When fluorine substituting for oxygen in amorphous indium gallium oxide with In:Ga = 1:1 is calculated with HSE06 (relaxed in HSE06) (remark: a learned potential made the glass; not checked against measurements; the sites that gave a value needn't be typical), the standard deviation over sites of the Fermi level, counted upwards from the conduction band minimum, at which the ion takes two electrons and parts into a neutral O vacancy and a distant ion (charge +1) is 0.22 eV. When the F_O defect in a-In-Ga-Zn-O with a cation ratio of In:Ga:Zn = 2:1:3 is calculated with HSE06 (relaxed in HSE06) (remark: a learned potential made the glass; not checked against measurements; some of the neutral vacancies are shallow in r2SCAN, and may ionise in a larger cell), the standard deviation over sites of the Fermi level, counted upwards from the conduction band minimum, at which the ion takes two electrons and parts into a neutral O vacancy and a distant ion (charge +1) is 0.31 eV. When F on O's site in amorphous In-Ga-Zn oxide (In:Ga:Zn = 3:1:1) is calculated with HSE06 (relaxed in HSE06) (remark: a learned potential made the glass; not checked against measurements; the sites that gave a value needn't be typical; some of the neutral vacancies are shallow in r2SCAN, and may ionise in a larger cell), the standard deviation over sites of the Fermi level, counted upwards from the conduction band minimum, at which the ion takes two electrons and parts into a neutral O vacancy and a distant ion (charge +1) is 0.30 eV.